Computed values

According to r2SCAN+SOC, a (1 1 0)-oriented triclinic MoTi5 surface (#2) (t_film = 7.9 Å) has a surface energy γ of 2.4 J/m2.

According to rMS-RPBEl, a (10-10)-oriented hexagonal Mo2HfN3 surface (#182) (t_film = 8.7 Å) (remark: doubtful: it includes the strain energy of another functional's geometry) has a surface energy γ of 2.3 J/m2.

According to PET-MAD-S 1.6 (machine-learned potential), a (1 0 0)-oriented tetragonal CuPdPtHf surface (#119) (t_film = 9.9 Å) has a surface energy γ of 2.2 J/m2.

According to GAM, the (11-20) surface of SrNiCuSi (P-6m2) (6.1 Å film) (remark: doubtful: it includes the strain energy of another functional's geometry) has a surface energy γ of 1.1 J/m2.